Formula, Space group, System, Method, Remark, Result
WC-type chromium monocarbide, -, -, DFT (r2SCAN), doubtful: it includes the strain energy of another functional's geometry, formation energy 0.06 eV atom⁻¹
tetragonal SrCeAlO₄, I4mm, -, DFT (PBEsol), without LO-TO splitting, highest optical phonon frequency at Γ 714 1/cm
FeGa2Te4, P-42m, at 1.5 GPa, DFT (PBE), doubtful, N(E) within ~0.4 eV of E_F 0.357 states/eV per atom
tetragonal AgGaSeTe, P4/mmm, -, PET-OMAD-S (machine-learned potential), -, Voigt–Reuss–Hill shear modulus 23.48 GPa; Young's modulus (Voigt–Reuss–Hill average) 63.43 GPa; elastic modulus C11 100.5 GPa; elastic modulus C12 84.21 GPa; elastic modulus C13 34.48 GPa; elastic modulus C33 131.1 GPa